Calculated properties

Calculations on a neutral K monovacancy in KTe₃O₆F [R3̄] (calculated in a cell of 44 atoms) with r2SCAN (remark: doubtful: the moment doesn't fit the electron count, so bands are partly filled on this k-mesh) yield a calculated widest gap near the Fermi level of 3.665 eV and a calculated gap between filled and empty levels of 0.000 eV.

With PBEsol, we obtain for a (110) slab of Co₃Si [Cmcm] (film 14.2 angstroms in thickness) a work function of 4.4 eV.

With MS-PBEl, we obtain for Br substituting for S (site 4 of 4) in Ta2NbWS8 [Pmm2] (1 in 32) (remark: doubtful: it includes the strain energy of another functional's geometry) a substitution energy of 0.0 eV.

Calculations on Zn substituting for As in Ag2AlAsS4 [P1] (1 in 4) with optB88-vdW yield a calculated widest gap near the Fermi level of 1.256 eV and a calculated gap between filled and empty levels of 0.000 eV.

With LDA, we obtain for a neutral Sb vacancy (site 1 of 2) in Sb3Se4 [R-3m] (49-atom cell, Se-rich) (remark: doubtful: it includes the strain energy of another functional's geometry) a defect formation energy of -1.0 eV.

Calculations on a (0001) slab of Ta₅Mo₂ (roughly 13 Å in thickness, corresponding to a {111} face of the cubic parent) with PBEsol yield a lattice constant a of 4.584 Å, a mean distance to the nearest neighbour of 2.673 Å and a height between the outermost atoms of 11.58 Å.

With HSE06, we obtain for a (101̄0) slab of FePt₂ [P6̄2m] (film 12.7 angstroms in thickness) a work function of 4.9 eV.

Calculations on V2MoFe [Pmma] with PBEsol yield an energy of formation of -0.1 eV per atom.

Calculations on the (10-10) surface of Ti3Al [P63/mmc] (19.7 Å film) with HSE06 (remark: doubtful) yield a work function of 3.4 eV.

With HSE06, we obtain for Ge substituting for Sb in AgSbTe2 [I41/amd] (1 in 8) a substitution energy of 0.3 eV.

With PBEsol, we obtain for a (100) slab of Co₅Pt₄Ni₄ [I4/m] (film 9.2 angstroms in thickness) a calculated band gap of 0.0 eV.

Calculations on a (112̄0) slab of ordered Mg₀.₂₅Hg₀.₇₅Se₀.₂₅Te₀.₇₅ [R3m] (film 9.1 angstroms in thickness) with r2SCAN yield a surface energy of 0.2 J/m².

With PBEsol, we obtain for a (112̄0) slab of CaLa₂Ir [R3̄m] (film 4.1 angstroms in thickness) a mean distance to the nearest neighbour of 2.982 Å, a distance between the film's outermost nuclei of 1.959 Å and a shortest distance between two atoms of 2.669 Å.

Calculations on a (110) slab of PtPdCu₂ [Fm3̄m] (film 6.3 angstroms in thickness) with PBEsol yield a surface energy of 1.8 J/m².

With r2SCAN, we obtain for a (001) slab of Ba₄PtP [C2/c] (film 9.5 angstroms in thickness) a mean distance to the nearest neighbour of 3.099 Å, a distance between the film's outermost nuclei of 6.823 Å and a shortest distance between two atoms of 3.060 Å.

With PBEsol, we obtain for the (110) surface of ScSbSe [P4/nmm] (8.0 Å film) a calculated band gap of 0.0 eV.

Calculations on a neutral Cu monovacancy (next to 8 Cu and 2 W) in WCu₄ [Pm] (calculated in a cell of 30 atoms) with BEEF-vdW yield a density of states within about 0.4 eV of the Fermi level of 0.558 states/eV per atom.

With HSE06, we obtain for Sc substituting for Y (14-fold site) in Mg3Y4Ir [P4/mmm] (1 in 16) a density of states within about 0.4 eV of the Fermi level of 0.606 states/eV per atom.

With PBEsol, we obtain for a neutral In monovacancy (next to 4 P) in ordered In₀.₄Al₀.₆P₀.₄Sb₀.₆ [Cm] (30-atom supercell, referenced to the pure elements) (remark: doubtful) a defect formation energy of 3.6 eV.

With r2SCAN+SOC, we obtain for the (100) surface of HfAu4Ga [Cmmm] (7.3 Å film) (remark: doubtful: it includes the strain energy of another functional's geometry) a surface energy of 1.1 J/m².

With HSE06, we obtain for a (001) slab of Ta₆Cr₅Mn [Immm] (film 6.5 angstroms in thickness) a work function of 4.6 eV.

With HSEsol, we obtain for ordered Mg₀.₅Cd₀.₅O [Pmmn] a calculated smallest direct gap of 3.114 eV.

Calculations on Cl substituting for Br (2-fold site) in KBr3 [R-3m] (1 in 24) with vdW-DF3-opt2 yield a substitution energy of 0.2 eV.

Calculations on a Ti substitutional on Nb in Cs₂AgNbSe₄ [Fddd] (on 1 of 4 sublattice sites) with PBEsol (remark: doubtful) yield a net spin moment of the cell of 0.903 μB.